Calculated properties

zirconium diboride (space group No. 191), Na diffusion via vacancies, on the Zr sublattice, in a pair with one Zr vacancy
functional: DFT (r2SCAN)
remark: this method missed its lab check; may not be converged with the cell's size; a lower, disordered structure isn't counted
Q at fixed vacancy concentration: 5.40 eV

BP (F-43m) with Si replacing 1.56% of the P atoms (6.7×10²⁰ cm⁻³), regularly spaced neutral dopants, constrained to the pristine r2SCAN cell, no SO coupling
functional: DFT (r2SCAN)
remark: not checked against measurements
doped-to-undoped band velocity ratio at the Fermi surface, corrected for supercell band folding: 0.95
spectral weight retained by the unfolded band at E<sub>F</sub>: 89 %
proportion of the band's wavefunction weight on Si sites at E = E<sub>F</sub>: 3.2 %
projected weight of the undoped band on the atom to be replaced, at the Fermi surface: 0.9 %

m-hafnium oxide, Zr substitutional on Hf adjacent to a N interstitial defect (Zr<sub>Hf</sub>–N<sub>i</sub>), spin-1/2 center with charge +2 and roughly C1 symmetry
functional: DD-PBE0 on HSE06 geometries
net unpaired spin on all hafnium atoms combined: 0.02 electrons
net unpaired spin on all nitrogen atoms combined: 0.67 electrons
net unpaired spin on all oxygen atoms combined: 0.32 electrons
net unpaired spin on all zirconium atoms combined: -0.01 electrons

aqueous cleavage of the Si-H bond of Si(OSiH3)2(SiH3)-H (a cluster model of silicon's native oxide) by HF with H3O⁺, 3 additional explicit water molecules, 1 M preassociated etchant, associative pathway
functional: PBE0-D3(BJ)/SMD//B3LYP-D4
remark: this method missed its lab check; the change with temperature is unreliable
log10 of the reaction rate per bond in 1/s from the Eyring equation at 80 °C with the preassociated etchant complex at 1 M: -0.8

CH3CNCH3 adsorbed on Al/Cu-terminated η2-CuAl(001) (axes b < c < a)
functional: rev-vdW-DF2
shortest interfacial C–Al bond, adsorbate C to surface Al: 2.04 Å
shortest interfacial N–Al bond, adsorbate N to surface Al: 1.98 Å
intra-adsorbate C–C bond length: 1.50 Å
r<sub>max</sub>(C–N), adsorbate-internal bonds: 1.47 Å

single adatom of Hf at a step of type A (square microfacet) on Re(0001)
functional: transition-state theory on RPBE with r2SCAN+rVV10's prefactor
remark: the same calculation in r2SCAN+rVV10 missed its lab check on barriers
ledge-diffusion hop rate per path along the step bottom at 25 °C: 2.5e+08 s⁻¹
ledge-diffusion hop rate per path along the step bottom at 100 °C: 1.5e+09 s⁻¹
ledge-diffusion hop rate per path along the step bottom at 250 °C: 1.1e+10 s⁻¹
ledge-diffusion hop rate per path along the step bottom at 400 °C: 3.4e+10 s⁻¹

aluminum nitride, Mn substitutional on Al (Mn<sub>Al</sub>), charge +1, spin 3/2, about Cs symmetry, nucleus: N with 1 Mn at 1.87 Å and 3 Al at 1.93 to 1.95 Å, 1.87 Å from the atom with the most spin, mean of 2 alike
functional: PBEsol on HSE06 geometries
¹⁴N isotropic hyperfine coupling constant: -1.95 MHz
dipolar hyperfine coupling T of ¹⁴N (A∥ = A<sub>iso</sub> + 2T): -1.53 MHz
quadrupolar coupling constant C<sub>Q</sub> for nitrogen-14: 1.75 MHz
atomic spin population (Voronoi partitioning): 0.016 electrons

clean Au(111), ordered monolayer of the carboxylic acid C12H25NO2 (R-COOH → RCOO* + ½ H2, R = 11-aminoundecyl), 3.92 molecules/nm², 2 per cell
functional: rev-vdW-DF2
remark: this kind of calculation missed its lab check; such tilts were far too large; without the herringbone reconstruction
mean chain tilt from the substrate normal: 50 °

the third intermediate in the aqueous cleavage of the Si-N bond of Si(CH3)2(NH2)-NHSiH3 (a cluster model of SiCN) by H2F3⁻, 3 further explicit waters, etchant at 1 mol/L, associative path; at this point: adduct
functional: ωB97M-V/SMD//B3LYP-D4
Wiberg bond order (WBO) of the silicon–nitrogen bond to the leaving group: 0.35
IAO charge on the central Si atom: 1.65 e
IAO-derived partial atomic charge on the N being displaced: -0.94 e

OH-terminated α-cristobalite SiO<sub>2</sub>(101) bearing 4.9 single Si–OH groups per square nanometer, C atom (in C2H5Cl3W; bonded to 3 H and C) of the adsorbed product of the step O-WCl4* + BEt3 → O-WEtCl3* + BEt2Cl (earlier: WCl5 binds at O-H and loses Cl as HCl), θ = 0.61 nm⁻²
functional: PBEsol ΔSCF on r2SCAN+rVV10 geometries
remark: its lab check passed, but had no case like this; the product may have lower forms
E<sub>B</sub>(C 1s) (adsorbate-free surface E<sub>vac</sub> = 0, calibrated to one experimental line): 290.19 eV

In<sub>2</sub>S<sub>3</sub> bilayer of the α-In<sub>2</sub>Se<sub>3</sub> type, fourfold faces on the outside, going from AbBcA BaCcB to AbBcA CbAaC stacking by sliding, strain: +2% biaxial, stacking order: bottom → top, anions: uppercase
functional: optB86b-vdW
remark: not checked against measurements; this method probably binds layers somewhat too strongly
interlayer binding energy E<sub>b</sub>: 20.03 meV/Å^2

MgF2(110), ligand transfer F* + SiHCl(CH3)2 → H* + SiFCl(CH3)2, which hands H to a top Mg atom (originally bonded to 5 F), 1.58 nm² cell
functional: HSE06-D3(BJ)//r2SCAN+rVV10
remark: r2SCAN+rVV10 missed its lab check on barriers; a lower path may exist; the barrier may be largely the molecule's release from another site; the ligand ends on another atom
effective activation energy E<sub>a</sub>,eff (largest uphill climb from any state to a later one, desorption included): 2.00 eV

dissociation of adsorbed SiH<sub>3</sub>Cl into SiH<sub>3</sub>* and Cl* on Si-terminated Mo<sub>3</sub>Si(110) bearing 3.7 N(CH<sub>3</sub>)<sub>2</sub> per nm², in-plane cell area 1.35 nm²
functional: RPBE//rev-vdW-DF2
remark: the layer rearranges into a higher form than its reference, and a lower one may exist; the search may have missed a lower arrangement of the layer; the top lies below the separated reactants or products
reverse activation barrier from the separately adsorbed products: -0.29 eV
E<sub>TS</sub> relative to the gas-phase reactant: 0.36 eV
ΔE<sub>TS</sub> relative to the clean surface (gas-phase reference for both): 0.97 eV

single Br atom + free-standing monolayer h-BN with a 6-atom, one-ring pore and 6 rim atoms each terminated by one H
functional: r2SCAN+rVV10
remark: barely checked against measurements
binding energy at the most stable site (relative to the free atom, positive if bound): 0.61 eV
deepest-site energy with respect to half a Br<sub>2</sub> molecule: 0.54 eV
energy of the deepest site relative to adsorption on the pristine sheet: -0.09 eV

amorphous In-Zn oxide (In:Zn = 2:1), In atom (bonded to 5 O; 3.76 Å from the defect) at an O vacancy holding one H (charge +1; as H on metal; the missing O was bonded to 2 In and 2 Zn; nearest metals Zn at 1.8 Å, Zn at 2.0 Å, In at 2.1 Å, In at 3.0 Å and In at 3.7 Å)
functional: DFT (r2SCAN)
remark: not checked against measurements; a learned potential made the glass; includes a lasting rearrangement of the glass; without the cell's charged background, about 0.2 eV higher per unit of positive charge; with the core hole its sign may differ
In 1s binding energy shift in the initial-state approximation, relative to the In mean in the pristine film: 0.40 eV
initial-state In 1s core-level shift (CLS) from the same atom's binding energy in the pristine structure: 0.30 eV

gaseous Cr(CO)4(OH2), name: aquatetracarbonylchromium
functional: binary-encounter-Bethe (BEB) theory on G0W0 levels//ωB97X-D3(BJ)
remark: not checked against measurements
8 eV total electron ionisation (EI) cross-section: 0.209 Å²
10 eV total electron ionisation (EI) cross-section: 0.931 Å²
12 eV total electron ionisation (EI) cross-section: 1.59 Å²
15 eV total electron ionisation (EI) cross-section: 2.64 Å²
20 eV total electron ionisation (EI) cross-section: 6.19 Å²
30 eV total electron ionisation (EI) cross-section: 12.0 Å²